{"compound": "magnesium monoxide (MgO)", "system": "(001) slab, film thickness 10.5 Å", "method": "r2SCAN meta-GGA", "specific surface energy [J/m^2]": 1.10, "experiment": "surface energy = 1.2 J/m² (rock-salt, (001) face)"}
{"compound": "monoclinic Ag2Cu3Al5", "space_group": "C2/m", "system": "(010) slab, film thickness 4.1 Å", "method": "PET-OMat-S (machine-learned potential)", "specific surface energy [J/m^2]": 0.97}
{"compound": "beta-moly disilicide", "space_group": "P6_222", "system": "(0001) slab, film thickness 13.1 Å", "method": "DFT (PBEsol)", "specific surface energy [J/m^2]": 2.29}
{"compound": "orthorhombic VTiGe2", "space_group": "Immm", "system": "(100) slab, film thickness 7.1 Å", "method": "DFT (PBE)", "specific surface energy [J/m^2]": 1.70}
{"compound": "trigonal CdHgZnSe3", "space_group": "P3m1", "system": "(11-20) slab, film thickness 4.2 Å", "method": "DFT (PBE)", "remark": "doubtful: it includes the strain energy of another functional's geometry", "specific surface energy [J/m^2]": 0.14}
{"compound": "Fe3Co2", "space_group": "Fmmm", "system": "(010) surface, 5.9 Å film", "method": "PET-OMat-S (machine-learned potential)", "specific surface energy [J/m^2]": 2.38}
{"compound": "orthorhombic hafnium(IV) silicate (HfSiO4)", "space_group": "Cmmm", "system": "(010) slab, film thickness 13.0 Å", "method": "DFT (PBE)", "remark": "doubtful: it includes the strain energy of another functional's geometry", "specific surface energy [J/m^2]": 1.17}
{"compound": "baddeleyite-type NbNO", "system": "(001) slab, film thickness 7.6 Å", "method": "DFT (PBE)", "remark": "doubtful: it includes the strain energy of another functional's geometry", "specific surface energy [J/m^2]": 1.21}
{"compound": "trigonal ordered SnSi1.5Ge0.5C2", "space_group": "P3m1", "system": "(11-20) slab, film thickness 5.2 Å", "method": "revPBE", "remark": "doubtful: it includes the strain energy of another functional's geometry", "specific surface energy [J/m^2]": 1.06}
{"compound": "cubic NiAg", "space_group": "Pm-3m", "system": "(110) slab, film thickness 4.2 Å", "method": "DFT (PBE)", "remark": "doubtful: it includes the strain energy of another functional's geometry", "specific surface energy [J/m^2]": 1.22}
{"compound": "chalcopyrite CaGeN2", "system": "(110) slab, film thickness 5.7 Å", "method": "PET-MAD-S 1.6 (machine-learned potential)", "specific surface energy [J/m^2]": 1.41}
{"compound": "orthorhombic HfPdSi", "space_group": "Pnma", "system": "(001) slab, film thickness 11.4 Å", "method": "PET-MAD-S 1.6 (machine-learned potential)", "specific surface energy [J/m^2]": 2.54}
{"compound": "orthorhombic Ga3PAs2", "space_group": "Imm2", "system": "(100) slab, film thickness 4.0 Å", "method": "PBE+D3", "remark": "doubtful: it includes the strain energy of another functional's geometry", "specific surface energy [J/m^2]": 0.66}
{"compound": "MnP-type nickel monosilicide", "space_group": "Pnma", "system": "(001) slab, film thickness 5.5 Å", "method": "DFT (PBE)", "remark": "doubtful: it includes the strain energy of another functional's geometry", "specific surface energy [J/m^2]": 1.92}
{"compound": "orthorhombic CrVP2", "space_group": "Imm2", "system": "(010) slab, film thickness 4.7 Å", "method": "DFT (PBE)", "remark": "doubtful", "specific surface energy [J/m^2]": 2.59}
{"compound": "monoclinic Hf5NbN6", "space_group": "C2/m", "system": "(100) slab, film thickness 4.7 Å", "method": "DFT (PBEsol)", "specific surface energy [J/m^2]": 3.02}
{"compound": "rhombohedral PbSnSeTe", "space_group": "R3m", "system": "(11-20) slab, film thickness 8.8 Å", "method": "DFT (PBE)", "remark": "doubtful: it includes the strain energy of another functional's geometry", "specific surface energy [J/m^2]": 0.20}
{"compound": "tetragonal ordered SrZr0.5Ti0.5O3", "space_group": "I4/m", "system": "(100) slab, film thickness 8.4 Å", "method": "SevenNet-0+D3(BJ) (machine-learned potential)", "specific surface energy [J/m^2]": 1.31}
{"compound": "ε-Ag3Sn", "system": "(100) slab, film thickness 4.9 Å", "method": "DFT (PBE)", "specific surface energy [J/m^2]": 0.60}
{"compound": "orthorhombic ordered W0.5Mo0.5Si2", "space_group": "Cmmm", "system": "(100) slab, film thickness 9.0 Å", "method": "DFT (PBEsol)", "specific surface energy [J/m^2]": 2.49}
{"compound": "rhombohedral elemental gallium (Ga)", "space_group": "R-3m", "system": "(0001) slab, film thickness 18.4 Å", "method": "PET-OMat-S (machine-learned potential)", "specific surface energy [J/m^2]": 0.67, "experiment": "Ga (Cmce): mean surface energy = 0.767 J/m² (283 to 293 K)"}
{"compound": "cadmium(II) telluride (CdTe)", "system": "(110) slab, film thickness 11.6 Å", "method": "DFT (PBE)", "remark": "doubtful: it includes the strain energy of another functional's geometry", "specific surface energy [J/m^2]": 0.21}
{"compound": "hexagonal tungsten monophosphide (WP)", "space_group": "P6_3mc", "system": "(10-10) slab, film thickness 5.2 Å", "method": "MACE-MPA-0 (machine-learned potential)", "specific surface energy [J/m^2]": 1.22}
{"compound": "monoclinic copper diphosphide (CuP2)", "space_group": "P2_1/c", "system": "(001) slab, film thickness 10.5 Å", "method": "PBE+D3(BJ)", "remark": "doubtful: it includes the strain energy of another functional's geometry", "specific surface energy [J/m^2]": 1.67}